Computed values

1. orthorhombic BaAg₂GeS₄ (I222), neutral sulfur vacancy (VS), simulation box of 32 atoms: r2SCANh calculated widest gap near the Fermi level 2.003 eV, calculated gap between filled and empty levels 2.003 eV [measured: undoped BaAg2GeS4 (tetragonal, I-42m): band gap 2.02 eV]